## BaHgSbH [P3m1]
HSE06 results
theoretical band gap: 0.53 eV

## CuPt3O6 [Cmmm]
HSE06 results
theoretical band gap: 0.15 eV